ZnPd2In (No. 123) was studied in PET-OMat-S (machine-learned potential), where its Voigt–Reuss–Hill shear modulus equals 26.61 GPa, its Young's modulus (Voigt–Reuss–Hill average) equals 74.45 GPa, its ΔE (vs. Fm-3m phase) equals -1.04 meV atom⁻¹ and its Poisson's ratio (Hill) equals 0.399.

Zr3Pt2NiGe3 (No. 156) (biaxially strained by -0.5% in the (11-20) plane) was studied in DSH+SOC, where its computed min. direct gap equals 1.596 eV.

CdI2-type nickel dioxide (under uniaxial strain of +1.6% in the [1-100] direction) was studied in PET-OMAD-S+D3(BJ) (machine-learned potential), where its strain energy equals 2.167 meV atom⁻¹ and its σ_uniaxial (tensile > 0) equals 4.639 GPa.

Within r2SCAN+D3(BJ), Ga6S2Se2Te5 (No. 12) is found to have a DOS within ~0.4 eV of E_F of 0.166 states/eV per atom.